Computed values

We ran HSE06 ΔSCF on r²SCAN+rVV10 geometries on a surface In atom (bonded to 5 O; 1.5 Å below the adsorbate-free surface's top heavy atom) beside the adsorbed product of the step O-H* + GaEt3 → O-GaEt2* + C2H6 on OH-terminated bixbyite In2O3(111) with a bridging OH density of 3.4 nm⁻² (surface coverage 0.56 nm⁻²) (remark: its lab check passed, but had no case like this; the product may have lower forms) and found that its core-level In 3d5/2 binding-energy shift (relative to the substrate's own line) is 0.55 eV.